DFT results

IrCsS2 [P6_3/mmc] was studied in optB88-vdW, where its V/N equals 22.8 Å^3/atom.
Al2InNAs2 [P3m1] (+3% biaxial strain in the (0001) plane) was studied in PBEsol+D3(BJ), where its E_strain equals 18.41 meV atom⁻¹ and its average in-plane stress (σ_xx + σ_yy)/2 (tensile > 0) equals 4.828 GPa.
Within optB88-vdW, L12 Ir3V (+1.5% uniaxial strain along [001]) (remark: without LO-TO splitting) is found to have an ω_max(Γ) of 176 1/cm.
Within rVV10, Sn4Al2O11 [P-1] is found to have a G_H of 59.82 GPa, a Hill Young's modulus E_H of 155.8 GPa, a maximum phonon frequency at Γ (simulation cell) of 974.5 1/cm and a Voigt-Reuss-Hill Poisson ratio ν_VRH of 0.302.
GaNiZr4 [I422] was studied in MACE-MPA-0 (machine-learned potential), where its E_form equals -0.37 eV/atom.
Nb5Ni [Cmmm] (at 15 GPa) was studied in DFT-r2SCAN, where its length of lattice vector a equals 4.455 Å, its cell parameter along the b axis equals 13.03 Å, its cell parameter along the c axis equals 3.225 Å, its ρ equals 9.285 g/cm^3, its mean distance to the closest neighbouring atom equals 2.660 Å and its smallest first-neighbour distance of nickel equals 2.660 Å.
AgZn2W [P4/mmm] was studied in DFT-PBEsol (remark: doubtful), where its average electron speed at the Fermi level equals 7.740 10⁵ m/s.
CuAg2SbTe4 [I-42m] (+2% uniaxial strain along [100], other dimensions held) was studied in PET-OMAD-S (machine-learned potential), where its E_strain equals 1.986 meV atom⁻¹ and its σ (uniaxial, tension positive) equals 1.077 GPa.
NaScCu2Cl6 [R-3] was studied in DFT-r2SCAN (remark: doubtful), where its m_e* equals 3.20 m_0.
InScY2N4 [Cmmm] (-1% uniaxial strain along [010]) was studied in SevenNet-l3i5 (machine-learned potential), where its E_strain equals 0.803 meV atom⁻¹ and its σ (uniaxial, tension positive) equals -1.901 GPa.
Within M08-HX, SnHf2S6 [P-3m1] (at 1 GPa) is found to have a theoretical min. direct gap of 5.030 eV.
Within DFT-r2SCAN, Sn4Ge3Pb3 [R3m] is found to have a V/N of 33.3 Å^3/atom.